Within hybrid DFT (HSE06), oxygen vacancy near the a-HfO₂/a-SiO₂ interface (d_int = 0.8 Å (in a-SiO₂, from interface #1)) (remark: one site in one model; a metastable level; a nearby site is lower; a lower state of another sort isn't counted; this method missed its lab check) is found to have a transition level above valence band of amorphous HfO2 (+2/+1) of 2.48 eV.